* L12-ordered Cu3Ag: optB86b-vdW (remark: doubtful) avg. Fermi velocity vF 8.589 10⁵ m/s